When inverse trirutile Mn$_2$TeO$_6$ (#136) is calculated with r2SCAN+U, the elastic constant (C11) is 207 GPa, the elastic constant (C12) is 143 GPa, the elastic constant (C13) is 133 GPa, the elastic constant (C33) is 404 GPa, the elastic constant (C44) is 64.1 GPa and the elastic constant (C66) is 162 GPa.
When ZrCu$_5$Al$_7$ (#44) is calculated with r²SCAN, the elastic constant (C44) is 88.6 GPa, the elastic constant (C55) is 77.1 GPa and the elastic constant (C66) is 77.5 GPa.
When LaMgAuTe$_3$ (#11) is calculated with r2SCAN+rVV10, the elastic constant (C11) is 55.1 GPa, the elastic constant (C12) is 24.0 GPa, the elastic constant (C13) is 40.0 GPa, the elastic constant (C22) is 97.4 GPa, the elastic constant (C23) is 39.0 GPa and the elastic constant (C33) is 48.9 GPa.
When Ba2Y3Si2O8F5 (Pba2) is calculated with r²SCAN, the elastic constant (C44) is 46.6 GPa, the elastic constant (C55) is 43.0 GPa and the elastic constant (C66) is 54.1 GPa.
We ran r²SCAN on Pt$_2$NbAl (#194) and found that its elastic constant (C11) is 344 GPa, its elastic constant (C12) is 173 GPa, its elastic constant (C13) is 136 GPa, its elastic constant (C33) is 410 GPa and its elastic constant (C44) is 49.2 GPa.
We ran r²SCAN on Sn$_2$(SO$_4$)$_3$ (#2) and found that its elastic constant (C24) is 4.3 GPa, its elastic constant (C25) is -1.8 GPa, its elastic constant (C26) is -11.6 GPa, its elastic constant (C34) is -0.1 GPa, its elastic constant (C35) is 0.0 GPa and its elastic constant (C36) is 5.7 GPa.
We ran r²SCAN on Cu$_3$ZnF$_8$ (#1) and found that its elastic constant (C24) is 13.0 GPa, its elastic constant (C25) is -5.8 GPa, its elastic constant (C26) is -17.1 GPa, its elastic constant (C34) is 18.4 GPa, its elastic constant (C35) is 6.8 GPa and its elastic constant (C36) is -4.7 GPa.
We ran r2SCAN+U+rVV10 on WP$_5$O$_{15}$ (#11) and found that its elastic constant (C44) is 17.0 GPa, its elastic constant (C55) is 17.8 GPa, its elastic constant (C66) is 26.1 GPa, its elastic constant (C15) is -9.1 GPa, its elastic constant (C25) is -2.2 GPa and its elastic constant (C35) is 11.1 GPa.
When RbSbS$_2$ (#2) is calculated with r2SCAN+rVV10, the elastic constant (C24) is -0.1 GPa, the elastic constant (C25) is -0.7 GPa, the elastic constant (C26) is -0.2 GPa, the elastic constant (C34) is -0.2 GPa, the elastic constant (C35) is -7.7 GPa and the elastic constant (C36) is -0.4 GPa.
When W$_5$As$_4$ (#87) is calculated with r²SCAN, the elastic constant (C11) is 297 GPa, the elastic constant (C12) is 156 GPa, the elastic constant (C13) is 113 GPa, the elastic constant (C33) is 296 GPa, the elastic constant (C44) is 114 GPa and the elastic constant (C66) is 129 GPa.
When C10H8N2O4Zn (P-1) is calculated with r2SCAN+rVV10, the elastic constant (C24) is 8.1 GPa, the elastic constant (C25) is -0.7 GPa, the elastic constant (C26) is 0.7 GPa, the elastic constant (C34) is -8.4 GPa, the elastic constant (C35) is 2.6 GPa and the elastic constant (C36) is -1.9 GPa.
When TiTaSi (Fddd) is calculated with r²SCAN, the elastic constant (C44) is 122 GPa, the elastic constant (C55) is 111 GPa and the elastic constant (C66) is 138 GPa.
When Y$_3$Zn$_2$Ga$_7$ (#65) is calculated with r²SCAN, the elastic constant (C11) is 162 GPa, the elastic constant (C12) is 52.0 GPa, the elastic constant (C13) is 36.9 GPa, the elastic constant (C22) is 141 GPa, the elastic constant (C23) is 53.3 GPa and the elastic constant (C33) is 137 GPa.
We ran r²SCAN on FeSbTe (#14) and found that its elastic constant (C44) is 70.5 GPa, its elastic constant (C55) is 39.5 GPa, its elastic constant (C66) is 83.3 GPa, its elastic constant (C15) is -0.9 GPa, its elastic constant (C25) is -5.7 GPa and its elastic constant (C35) is -33.0 GPa.
We ran r²SCAN on Cu$_2$AsS$_3$ (#9) and found that its elastic constant (C46) is -5.3 GPa.
We ran r²SCAN on Zr$_2$ON$_2$ (#1) and found that its elastic constant (C44) is 102 GPa, its elastic constant (C55) is 96.9 GPa, its elastic constant (C66) is 98.0 GPa, its elastic constant (C14) is 1.4 GPa, its elastic constant (C15) is -0.2 GPa and its elastic constant (C16) is -0.9 GPa.
We ran r²SCAN on K$_2$Ag$_4$S$_3$ (#12) and found that its elastic constant (C11) is 50.6 GPa, its elastic constant (C12) is 28.4 GPa, its elastic constant (C13) is 26.6 GPa, its elastic constant (C22) is 75.1 GPa, its elastic constant (C23) is 24.2 GPa and its elastic constant (C33) is 61.7 GPa.
When Rh2Ir7 (P-31m) is calculated with r²SCAN, the elastic constant (C11) is 684 GPa, the elastic constant (C12) is 209 GPa, the elastic constant (C13) is 184 GPa, the elastic constant (C33) is 703 GPa, the elastic constant (C44) is 203 GPa and the elastic constant (C15) is 39.9 GPa.
We ran r2SCAN+rVV10 on La$_2$SeS$_2$ (#36) and found that its elastic constant (C11) is 129 GPa, its elastic constant (C12) is 37.4 GPa, its elastic constant (C13) is 51.3 GPa, its elastic constant (C22) is 128 GPa, its elastic constant (C23) is 50.7 GPa and its elastic constant (C33) is 115 GPa.
When triclinic C8H9CoNO6 (P-1) is calculated with r2SCAN+rVV10, the elastic constant (C24) is -6.0 GPa, the elastic constant (C25) is -1.7 GPa, the elastic constant (C26) is -2.3 GPa, the elastic constant (C34) is -24.8 GPa, the elastic constant (C35) is -3.5 GPa and the elastic constant (C36) is -3.8 GPa.
We ran r2SCAN+U on In$_2$Nb$_6$VCl$_{18}$ (#148) and found that its elastic constant (C15) is -5.1 GPa.
When ScAlCr$_2$S$_6$ (#146) is calculated with r²SCAN, the elastic constant (C11) is 163 GPa, the elastic constant (C12) is 63.0 GPa, the elastic constant (C13) is 68.5 GPa, the elastic constant (C33) is 158 GPa, the elastic constant (C44) is 64.3 GPa and the elastic constant (C14) is -9.9 GPa.
When FeAl$_{12}$ (#204) is calculated with r²SCAN, the elastic constant (C11) is 180 GPa, the elastic constant (C12) is 44.2 GPa and the elastic constant (C44) is 68.2 GPa.
We ran r²SCAN on BaAg$_2$CuV$_2$O$_8$ (#2) and found that its elastic constant (C44) is 14.2 GPa, its elastic constant (C55) is 36.5 GPa, its elastic constant (C66) is 27.9 GPa, its elastic constant (C14) is 6.1 GPa, its elastic constant (C15) is 4.2 GPa and its elastic constant (C16) is -2.8 GPa.
We ran r²SCAN on NaSn (#142) and found that its elastic constant (C11) is 32.9 GPa, its elastic constant (C12) is 10.4 GPa, its elastic constant (C13) is 13.5 GPa, its elastic constant (C33) is 33.4 GPa, its elastic constant (C44) is 14.1 GPa and its elastic constant (C66) is 11.7 GPa.
We ran r²SCAN on TaSeO5 (P1) and found that its elastic constant (C11) is 62.1 GPa, its elastic constant (C12) is 22.6 GPa, its elastic constant (C13) is 10.9 GPa, its elastic constant (C22) is 92.6 GPa, its elastic constant (C23) is 37.4 GPa and its elastic constant (C33) is 102 GPa.
When (NH$_4$)$_2$Mo$_4$O$_{13}$ (#2) is calculated with r2SCAN+rVV10, the elastic constant (C11) is 51.4 GPa, the elastic constant (C12) is 25.4 GPa, the elastic constant (C13) is 17.7 GPa, the elastic constant (C22) is 73.7 GPa, the elastic constant (C23) is 28.4 GPa and the elastic constant (C33) is 65.8 GPa.
When C$_8$H$_{16}$N$_2$O$_{12}$Se$_2$V$_2$ (#2) is calculated with r2SCAN+rVV10, the elastic constant (C44) is 7.3 GPa, the elastic constant (C55) is 13.1 GPa, the elastic constant (C66) is 11.4 GPa, the elastic constant (C14) is 5.8 GPa, the elastic constant (C15) is -6.3 GPa and the elastic constant (C16) is -7.9 GPa.
We ran r2SCAN+rVV10 on C7H7IO2 (P21) and found that its elastic constant (C46) is 3.0 GPa.
We ran r²SCAN on Ni$_6$InP (#166) and found that its elastic constant (C11) is 298 GPa, its elastic constant (C12) is 166 GPa, its elastic constant (C13) is 117 GPa, its elastic constant (C33) is 258 GPa, its elastic constant (C44) is 38.0 GPa and its elastic constant (C14) is -18.7 GPa.
We ran r²SCAN on Zr6RhBi2 (P-62m) and found that its elastic constant (C11) is 194 GPa, its elastic constant (C12) is 87.2 GPa, its elastic constant (C13) is 74.0 GPa, its elastic constant (C33) is 180 GPa and its elastic constant (C44) is 72.5 GPa.
We ran r²SCAN on Ce$_3$Ni$_2$B$_2$N$_3$ (#139) and found that its elastic constant (C11) is 254 GPa, its elastic constant (C12) is 122 GPa, its elastic constant (C13) is 95.3 GPa, its elastic constant (C33) is 300 GPa, its elastic constant (C44) is 92.0 GPa and its elastic constant (C66) is 121 GPa.